crystal & system & theory & remark & harmonic vibrational frequency [cm^-1] \\
\hline
α-cristobalite SiO$_2$(101) with a single-silanol density of 4.9 nm⁻² & band of the Si-O stretch of OH bonded to Si (mixed with the motion of the slab's own bonds; one mode per cell) at the reacting site before the step O-HfCl3* + H2Se → O-HfCl2(SeH)* + HCl (earlier: HfCl4 binds at O-H and loses Cl as HCl), supercell cross-section 1.6 nm² & HSE06-D3(BJ) & such values missed their lab check in r2SCAN+rVV10 & 982 \\